Calculated properties

At the r²SCAN level, the AlCoO3(100) surface (space group Pna21, orthorhombic) (remark: with the NH3 split) shows an adsorption energy of NH3 on a metal or metalloid ion of -2.71 eV.
At the r²SCAN level, the O18PtSr6Ti5(10-1) surface (space group C2/m, monoclinic) (on: cation) (remark: with the NH3 split) shows an adsorption energy of NH3 on a metal or metalloid ion of -0.91 eV.
According to r²SCAN, the Ga12O17(100) surface (space group P-1, triclinic) has an adsorption energy of NH3 on a metal or metalloid ion of -1.25 eV.
According to r²SCAN+U, the B7BrCr3O13(110) surface (space group F-43c, cubic) has an adsorption energy of NH3 on a metal or metalloid ion of -1.77 eV.
At the r²SCAN level, the LuO3Rh(01-12) surface (space group R-3, rhombohedral) (on: cation) shows an adsorption energy of NH3 on a metal or metalloid ion of -1.62 eV.
At the r²SCAN+U level, the α-MnO2(110) surface (on: cation) shows an adsorption energy of NH3 on a metal or metalloid ion of -1.61 eV.
According to r²SCAN, the GaO9V3(100) surface (space group C2/c, monoclinic) has an adsorption energy of NH3 on a metal or metalloid ion of -1.84 eV.
At the r²SCAN+U level, the Co2O3(001) surface (space group I41/amd, tetragonal) shows an adsorption energy of NH3 on a metal or metalloid ion of -1.23 eV.
According to r²SCAN, the B6Dy5MoO18(0001) surface (space group P-3, trigonal) (on: cation) has an adsorption energy of NH3 on a metal or metalloid ion of -1.28 eV.
At the r²SCAN+U level, the O12PtTi5(131) surface (space group F222, orthorhombic) (on: cation) shows an adsorption energy of NH3 on a metal or metalloid ion of -2.38 eV.
According to r²SCAN+U, the (010) surface of Ce3(PO4)4 (space group P-1) (on: cation) has an adsorption energy of NH3 on a metal or metalloid ion of -0.80 eV.
According to r²SCAN, the (001) surface of CaGeB2O6 (space group C2/c) (remark: with the NH3 split) has an adsorption energy of NH3 on a metal or metalloid ion of -1.23 eV.